At the DFT-r2SCAN level, an O atom (bonded to 1 Ga and 3 Zn at 1.88 to 2.09 Å) in amorphous Ga-Zn oxide (Ga:Zn = 1:2) (defect-free, quenched sample 3) (remark: such values missed their lab check; a learned potential made the glass) shows a ¹⁷O quadrupole coupling constant (C_Q) of -2.60 MHz and a quadrupolar asymmetry parameter η$_{Q}$ of 0.69.

According to DFT-r2SCAN, an O atom (bonded to 1 In, 2 Ga and 1 Zn at 1.89 to 2.26 Å) in amorphous In-Ga-Zn oxide (In:Ga:Zn = 1:4:1) (defect-free, quenched sample 4) (remark: such values missed their lab check; a learned potential made the glass) has a ¹⁷O quadrupole coupling constant (C_Q) of 2.69 MHz and a quadrupolar asymmetry parameter η$_{Q}$ of 0.55.

According to HSE06 on r²SCAN geometries, an O atom (bonded to 2 Ga and 1 Zn; 3.12 Å from the defect) at an O vacancy with one H 2.8 Å away (charge -1; as H on metal; the missing O was bonded to 2 Ga and 1 Zn; the metals nearest to the vacant site are Ga at 1.5 Å, Ga at 1.5 Å, Zn at 2.6 Å, Ga at 3.5 Å and Zn at 3.5 Å) in a-GaZnO (Ga:Zn = 2:1) (remark: such values missed their lab check; a learned potential made the glass; metals trap two of the electrons) has a ¹⁷O quadrupole coupling constant (C_Q) of 6.85 MHz.

At the DFT-r2SCAN level, an O atom (bonded to 4 Zn; 3.57 Å from the defect) at interstitial H (charge -1; as H on metal; nearest metals Zn at 1.6 Å, Zn at 1.8 Å, Zn at 3.0 Å, Zn at 3.0 Å and Zn at 3.2 Å) in amorphous Ga-Zn oxide (Ga:Zn = 1:5) (remark: such values missed their lab check; a learned potential made the glass; usually not the lowest form at this charge) shows a ¹⁷O quadrupole coupling constant (C_Q) of 2.57 MHz and a quadrupolar asymmetry parameter η$_{Q}$ of 0.87.

According to DFT-r2SCAN, an O atom (bonded to 1 In and 3 Zn; 2.96 Å from the defect) at an O vacancy (charge +2; the missing O was bonded to 4 In; nearest metals In at 2.3 Å, In at 2.5 Å, In at 2.7 Å, In at 2.8 Å and Zn at 3.1 Å) in a-InZnO (In:Zn = 1:1) (remark: such values missed their lab check; a learned potential made the glass; includes a lasting rearrangement of the glass) has a ¹⁷O quadrupole coupling constant (C_Q) of 2.39 MHz and a quadrupolar asymmetry parameter η$_{Q}$ of 0.83.

At the LAK on r²SCAN geometries level, an O atom (bonded to 2 Ga and 1 Zn; 2.60 Å from the defect) at interstitial H (charge +1; as a hydroxyl; nearest metals Ga at 2.4 Å, Zn at 2.6 Å, Ga at 2.6 Å, Zn at 3.1 Å and Ga at 3.1 Å) in amorphous Ga-Zn oxide (Ga:Zn = 5:1) (remark: such values missed their lab check; a learned potential made the glass; includes a lasting rearrangement of the glass) shows a ¹⁷O quadrupole coupling constant (C_Q) of 4.34 MHz.

According to HSE06 on r²SCAN geometries, an O atom (bonded to 3 In and 1 Zn at 1.94 to 2.26 Å) in amorphous In-Ga-Zn oxide (In:Ga:Zn = 2:3:1) (defect-free, quenched sample 3) (remark: such values missed their lab check; a learned potential made the glass) has a ¹⁷O quadrupole coupling constant (C_Q) of -0.93 MHz.

At the LAK on r²SCAN geometries level, an O atom (bonded to 1 In and 2 Ga; 2.94 Å from the defect) at an O vacancy (charge +2; the missing O was bonded to 3 Ga; nearest metals Ga at 1.4 Å, Ga at 2.2 Å, Ga at 2.4 Å, Ga at 3.4 Å and Ga at 3.5 Å) in amorphous In-Ga oxide (In:Ga = 1:5) (remark: such values missed their lab check; a learned potential made the glass; the structure isn't a minimum in HSE06; includes a lasting rearrangement of the glass) shows a ¹⁷O quadrupole coupling constant (C_Q) of 4.17 MHz.